DFT results

Q: What does B2GP-PLYP-D3(BJ)//ωB97X-D3(BJ) give for the gas-phase dissociative ionization e⁻ + Cu(NHMe) → Cu⁺ + NHMe + 2 e⁻ (remark: not checked against measurements)?
A: The thermochemical threshold energy at 0 K is 10.01 eV.

Q: What does r2SCAN give for Al migration by the interstitial mechanism in cubic Y2O3 in Ia-3 (path: the lowest for long-range travel, charge +3) (remark: not checked against measurements)?
A: The lowest principal value of the saddle's elastic dipole less the ground state's orientation average (positive if it expands the crystal) is -12.4 eV, the middle principal value of the saddle's elastic dipole less the ground state's orientation average (positive if it expands the crystal) is -1.7 eV and the highest principal value of the saddle's elastic dipole less the ground state's orientation average (positive if it expands the crystal) is 0.6 eV.

Task: estimate the HSE06 on r2SCAN+rVV10 geometries result for non-polar orthorhombic (Pbcn) HfO2 with Gd on 6.25% of the cation sites and Nb on 6.25% of the cation sites (stress-free, one quasi-random Hf28Gd2Nb2O64 cell) (remark: not checked against measurements).
Answer: energy relative to the polar Pca21 phase -5.7 meV per formula unit

Q: What does LAK on r2SCAN geometries give for 4H-SiC (space group P6₃mc) in which B replaces 2.08% of the Si atoms (1.0×10²¹ cm⁻³) (periodic array of neutral dopants, site beside 4 C (hexagonal), at the undoped r2SCAN lattice, site symmetry 3m, no spin-orbit coupling) (remark: the same calculation in HSE06 missed its lab check; another form is close in energy, and other methods may prefer it)?
A: The optical effective mass of the holes is 1.08 m_e and the unscreened plasma energy is 1.14 eV.

Q: What does PBEsol give for a 3-atom In cluster on Si(100)-(2×1):H with one H on each dimer atom (lowest form found, unreacted with the surface) (remark: the same calculation in r2SCAN+rVV10 missed its lab check; rests on an intact structure that is metastable against reacting with the surface; the flat form isn't level)?
A: The binding energy per atom against isolated adatoms (positive if bound) is 0.23 eV, the energy to detach one atom as an isolated adatom is 0.51 eV and the binding energy per atom against free atoms (positive if bound) is 1.68 eV.

Q: What does r2SCAN+rVV10 give for zinc blende Al₀.₈₃Sc₀.₁₇N doped with 4.17% In on the cation sites (stress-free, one quasi-random Al38Sc8In2N48 cell)?
A: The effective coordination number of N is 3.9 and the mean bond length of N is 1.926 Å.

Task: estimate the r2SCAN-D4/SMD//B3LYP-D4 with no outer waters result for the aqueous equilibrium [SbF3(H2O)2] + F⁻ ⇌ [SbF4(H2O)]⁻ + H2O (remark: the same calculation in ωB97M-V/SMD missed its lab check; the method's mean absolute error on like measurements is 8.8 log units).
Answer: log10 of the binding constant at 25 °C 14.5

Q: What does transition-state theory on r2SCAN+rVV10 give for the reaction BuSH → SBu* + H* (by S-H scission, opening one of the surface's Si-O bonds; BuSH = butanethiol) on (101)-oriented α-cristobalite SiO₂ with single ≡Si–OH groups at a surface concentration of 4.9 nm⁻² (1.63 nm² cell, gas at 10 Pa) (remark: this method missed its lab check on sticking probabilities; the product can fall back, so it assumes a further step that takes 1 s; with estimated vibrations)?
A: The log10 of the net rate per site in s⁻¹, ignoring competing reactions (150 °C) is -26.7, the log10 of the net rate per site in s⁻¹, ignoring competing reactions (250 °C) is -24.4, the log10 of the net rate per site in s⁻¹, ignoring competing reactions (350 °C) is -22.8 and the log10 of the net rate per site in s⁻¹, ignoring competing reactions (450 °C) is -21.7.

Q: What does transition-state theory on r2SCAN+rVV10 give for FC6H4NH2 adsorbed on bare molybdenum(110) (1.12 nm² cell)?
A: The Arrhenius activation energy of molecular desorption (250 °C) is 3.30 eV, the log10 of the prefactor of molecular desorption in s⁻¹ (250 °C) is 19.2, the log10 of the rate constant of molecular desorption in s⁻¹ (150 °C) is -20.1, the log10 of the rate constant of molecular desorption in s⁻¹ (250 °C) is -12.6, the log10 of the rate constant of molecular desorption in s⁻¹ (350 °C) is -7.5 and the log10 of the rate constant of molecular desorption in s⁻¹ (450 °C) is -3.9.

Q: What does CCSD(T) with measured sublimation enthalpies and rev-vdW-DF2's formation energy of the solid give for the reaction Ni(acac)2(g) + 2 SiH3Cl(g) → NiSi2(s) + 2 CH3C(O)CHCCH2(g) + H2(g) + 2 HCl(g) + 2 H2O(g) (acac: acetylacetonate)?
A: The reaction enthalpy at 298 K is 3.10 eV.

Task: estimate the r2SCAN+rVV10 result for Al/graphene (single adatom) (unreacted with the surface) (remark: this method missed its lab check).
Answer: binding energy against the free atom (positive if bound) 1.01 eV

Q: What does CCSD(T)//ωB97X-D3(BJ) give for dissociative ionization of gas-phase HfHF by electron impact to give HfF⁺ + H + 2e⁻ (remark: not checked against measurements)?
A: The thermochemical threshold energy at 0 K is 9.85 eV.

Q: What does r2SCAN with HSE06 band edges give for chlorine in an interstitial position in Ga1 N1 (remark: a lower state may be missing; a further charge may be stable)?
A: The highest stable charge is 1 e and the lowest stable charge is -1 e.

Task: estimate the RPBE result for Ru_1 on Pd(100) (remark: the same calculation in r2SCAN+rVV10 missed its lab check on barriers; the slab's magnetism may be an artefact).
Answer: hopping diffusion barrier in the easiest direction 1.024 eV and barrier for exchange with a surface atom 0.491 eV

Q: What does r2SCAN ΔSCF give for In on Zn's site next to Mg on Zn's site in wurtzite ZnO in P63mc (charge +1, atom: In with 4 O at 2.06 to 2.07 Å, part of the defect) (remark: such values missed their lab check, which had only other elements)?
A: The core-level In 3d binding-energy shift (relative to In on Zn's site at charge +1) is 0.01 eV, the initial-state part of the In 3d shift (relative to In on Zn's site at charge +1) is 0.00 eV and the final-state (screening) part of the In 3d shift (relative to In on Zn's site at charge +1) is 0.01 eV.

Q: What does PBEsol on rescaled r2SCAN geometries give for oxygen in an interstitial position in Al3 Ru2 in I4/mmm, #139 (under 1 bar of O2, if no compound forms) (remark: not checked against measurements; beyond the dilute limit, so only a formal value)?
A: The log10 of the solubility in O atoms per host atom (100 °C) is 11.8, the log10 of the solubility in O atoms per host atom (400 °C) is 4.5 and the log10 of the solubility in O atoms per host atom (800 °C) is 1.2.